Formula & Case & Functional & Remark & ⁹⁹Tc HFC tensor principal component closest to zero [MHz] & ⁹⁹Tc principal hyperfine coupling constant of intermediate magnitude [MHz] & Principal value of A(⁹⁹Tc) largest in magnitude [MHz] & Core-polarization contribution to the ⁹⁹Tc isotropic hyperfine coupling [MHz] \\
\hline
bixbyite In$_2$O$_3$ & Tc$_{\mathrm{In}}$ defect, charge +1, spin 3/2, on the In site with 6 O at a mean 2.18 Å, about S6 symmetry, nucleus: Tc with 6 O at 2.04 Å, part of the defect and with the most spin & HSE06 & transition-metal guests' couplings missed their lab check; the orbital term is left out, and may be large & -296 & -320 & -320 & -79.9 \\